At the a collision-limit estimate on r2SCAN-D4//PBE0-D3(BJ) with Lindemann falloff level, the gas-phase reaction Cl2 → 2 Cl (remark: not checked against measurements) shows a log10 of an upper bound on the rate constant in s⁻¹ (300 °C, in 100 Pa of N2) of -14.9.

According to harmonic transition-state theory on optB88-vdW//rev-vdW-DF2, *CHNH₂ → *NH₂ + *CH on the Al-terminated (110) facet of Al₃Ta (remark: the same calculation in rev-vdW-DF2 missed its lab check on barriers) has a log10 of the forward rate constant in s⁻¹ (200 °C) of 7.8, a log10 of the forward rate constant in s⁻¹ (300 °C) of 8.9, a log10 of the forward rate constant in s⁻¹ (400 °C) of 9.6 and a log10 of the backward rate constant in s⁻¹ (300 °C, per site at unit coverages) of -2.3.

At the r2SCAN + T-matrix and Boltzmann transport level, interstitial H in BN (F-43m) (charge +1, no free-carrier scattering, 1e20 defects/cm³) (remark: this method missed its lab check on dopants that give free carriers; the defect's scattering is probably a little low; rough, as an atom is too loosely held to be harmonic) shows a lattice thermal conductivity at 300 K (free paths limited by boundaries to 20 nm) of 59.5 W/(m K), a lattice thermal conductivity at 300 K (free paths limited by boundaries to 100 nm) of 153 W/(m K) and a lattice thermal conductivity at 300 K (free paths limited by boundaries to 1000 nm) of 285 W/(m K).

According to ωB97M-V//ωB97X-D3(BJ), gaseous AlMe(CH2SiMe3) (name: methyl(trimethylsilylmethyl)aluminium) (remark: not checked against measurements) has an adiabatic ionization energy (the cation is rearranged) of 5.51 eV.

At the transition-state theory on r2SCAN+rVV10 level, the reaction C5H7O2* + H* → Hacac at a full inhibitor layer of acetylacetone (enol) (bound by Hacac + OH* → C5H7O2* + H2O; 3.0 per nm²) on hydroxylated ZrO₂(1̄11) in the monoclinic phase, with 4.5 bridging OH/nm² (simulation cell cross-section 1.33 nm²) (remark: this method missed its lab check on layers' densities and losses; a higher saddle may lie on the way; from a constrained structure, not a true saddle; the loss may only thin the layer; with estimated vibrations) shows a log10 of the net rate per site in s⁻¹, ignoring competing reactions (150 °C) of -21.4, a log10 of the net rate per site in s⁻¹, ignoring competing reactions (250 °C) of -14.8, a log10 of the net rate per site in s⁻¹, ignoring competing reactions (350 °C) of -10.2 and a log10 of the net rate per site in s⁻¹, ignoring competing reactions (450 °C) of -6.9.

At the ωB97X-D3(BJ) level, gaseous NEt⁺ (doublet, rearranged, cation of: ethylnitrene) shows a shortest C-H distance of 1.091 Å, a C-C distance of 2.590 Å and a shortest C-N distance of 1.232 Å.

At the DD-RSH-CAM level, Al on Ga's site in zinc-blende GaAs (F-43m) shows an only stable charge of 0.00 e.

According to HSE06, oxygen vacancy in Pt(111)/a-ZrO₂/Pt(111) stack (interface #1, 9.6 Å from the electrode's outermost atomic layer, in amorphous ZrO₂, CN = 4 (Zr), 9.9×10¹³/cm²) (remark: one site in one model; run without spin) has a charge state at the electrode's Fermi level of 2 e, a number of Bader electrons that the electrode gains from the defect of 0.83 and a shortest distance across the vacancy, Zr-Zr of 3.66 Å.